drift-diffusion with the PBEsol/HSE06 barrier gives the SiO2(0.4 nm)/HfO2(2.9 nm)/TiN heterostructure whose capping plane contains 1 aluminum and 1 yttrium atoms and whose contact plane contains 1 platinum and 1 ruthenium atoms a gate voltage at threshold of 0.511 V and a channel carrier density ns of 2.82 10¹²/cm². Our DFT code (r²SCAN) gives NbN/1.8 nm HfO2/1 nm SiO2 (cap plane: 1 La, O plane: 3 N, 2nd-plane vacancies: 2) a gate voltage at threshold of 0.00649 V, a log₁₀ of the leakage current density through the gate stack of -4.37 A/cm² and an EWF of 4.23 eV. Our DFT code (PBE) predicts that the MoC/1.8 nm HfO2/0.7 nm SiO2 gate stack (cap plane: 1 Zr, O-plane vacancies: 3, contact-plane vacancies: 4) has a gate voltage at threshold of 0.243 V, a log₁₀ of the leakage current density through the gate stack of -3.64 A/cm², a channel carrier density ns of 6.95 10¹²/cm², an EWF of 4.45 eV and an ideal work of separation of 7.19 J m-2. drift-diffusion with the PBEsol/HSE06 barrier predicts that TiC/HfO2 (1.8 nm)/SiO2 (0.7 nm) gate stack with 3 vacancies in the oxygen plane, 4 vacancies in the contact plane and 3 N plus 1 O in the second plane has a gate voltage at threshold of -0.197 V and a channel carrier density ns of 14.5 10¹²/cm². drift-diffusion with the PBEsol/HSE06 barrier gives the HfN-gated stack (high-k: 2.6 nm HfO2, IL: 0.5 nm SiO2) with the O plane co-doped with 2 C and 1 N and with 2 of the sites in the second plane left vacant a gate voltage at threshold of -0.123 V. Our DFT code (LDA) predicts that VN on 1.8 nm HfO2 and 0.7 nm SiO2, cap plane with 2 Al, oxygen plane with 3 vacant, contact plane with 4 vacant has a gate voltage at threshold of 0.710 V, a log₁₀ of the leakage current density through the gate stack of -6.64 A/cm², an EWF of 4.91 eV and an ideal work of separation of 7.07 J m-2. VASP (PBE) gives the WC electrode on the HfO2/SiO2 bilayer (2.3 nm/0.5 nm) with 3 C at the O plane and 1 Y at the cap plane a gate voltage at threshold of 0.516 V, a log₁₀ of the leakage current density through the gate stack of -6.20 A/cm², a channel carrier density ns of 2.85 10¹²/cm² and an EWF of 4.72 eV. Our DFT code (PBE) predicts that TaC on 1.8 nm HfO2 and 0.5 nm SiO2, oxygen plane with 3 N, contact plane with 4 Hf has a gate voltage at threshold of -0.327 V, a log₁₀ of the leakage current density through the gate stack of -0.187 A/cm², a channel carrier density ns of 20.3 10¹²/cm², an EWF of 3.87 eV and an ideal work of separation of 7.61 J m-2. Our DFT code (LDA) predicts that ZrN on 1.8 nm HfO2 and 0.7 nm SiO2, cap plane with 1 Zr, oxygen plane with 3 N, contact plane with 4 Sc, second plane with 2 C has a gate voltage at threshold of -0.235 V, an EWF of 3.97 eV and an ideal work of separation of 7.30 J m-2. Our DFT code (PBE) gives the NbC/2.8 nm HfO2/0.7 nm SiO2 gate stack (cap plane: 1 Al, O-plane vacancies: 3, contact-plane vacancies: 4) a gate voltage at threshold of 0.717 V, a log₁₀ of the leakage current density through the gate stack of -11.7 A/cm², a channel carrier density ns of 0.159 10¹²/cm², an EWF of 4.94 eV and an ideal work of separation of 8.35 J m-2.